Calculated properties

| formula | case | method | remark | result |
|---|---|---|---|---|
| methylated amorphous SiO2 (a model of SiOCH), with 2.8 Si-CH3 and 1.4 OH per nm² | reaction benzotriazole → C6H4N3* + H* (by N-H scission, opening one of the surface's Si-O bonds), 1.45 nm² cell | r²SCAN+rVV10 | one patch of a glass that a learned potential made; the slab may have a lower form | QTAIM charge of the reacting Si atom at the transition state 3.34 e; QTAIM charge of the reacting O atom at the transition state -1.55 e; QTAIM charge of the reacting H atom at the transition state 0.60 e |
| β-Si3N4(0001) terminated with 6.0 NH2 and 6.0 NH groups per nm² | reaction N-SiH2(NEt2)* + N → N-SiH(NEt2)* + NH (hydrogen abstraction by a radical; following N-H* + SiH2(NEt2)2 → N-SiH2(NEt2)* + HNEt2; the grafted Si is bonded to one NH of the surface), periodic cell with a 1.50 nm² cross section | r²SCAN+rVV10 | charges from the smooth valence density | net charge on the reacting Si atom from Bader analysis of the transition state 2.49 e; net charge on the reacting H atom from Bader analysis of the transition state -0.10 e; net charge on the reacting N atom from Bader analysis of the transition state -0.29 e |
| otherwise H-passivated 4H-SiC(000-1) surface with bilayer-high steps | reaction C2H4(g) → C2H4* (addition to dangling bonds; one C atom bonds to each site) at an atom of a step's edge and a top atom bonded to it (bare Si and bare C), 2.62 nm² slab cell | r²SCAN+rVV10 | - | q_B(reacting Si, TS) 2.75 e |
| amorphous Al2O3 surface bearing 7.2 OH groups per nm² | reaction O-[C3H9Si]* + MoO2Cl2 → O-MoOCl2(O[C3H9Si])* at a full inhibitor layer of (diethylamino)trimethylsilane (bound by SiMe3(NEt2) + H* → SiC3H9* + C4H11N; 2.7 per nm²), lateral cell area: 1.11 nm² | r²SCAN+rVV10 | one patch of a glass that a learned potential made; the slab has a lower form | QTAIM charge of the reacting Si atom at the transition state 3.02 e; QTAIM charge of the reacting Mo atom at the transition state 2.56 e |
| bare Ru(0001) | reaction APTES → Si(OEt)2(C3H8N)* + OEt* (APTES = (3-aminopropyl)triethoxysilane), 1.01 nm² cell | r²SCAN+rVV10 | crowded by its periodic images | QTAIM charge of the reacting Si atom at the transition state 2.43 e; QTAIM charge of the reacting O atom at the transition state -1.18 e |
| bare (110) face of molybdenum | reaction SiMe3(NEt2) → SiMe3* + NEt2* (SiMe3(NEt2) = (diethylamino)trimethylsilane), lateral cell area: 1.12 nm² | r²SCAN+rVV10 | - | QTAIM charge of the reacting Si atom at the transition state 2.01 e; QTAIM charge of the reacting N atom at the transition state -1.18 e |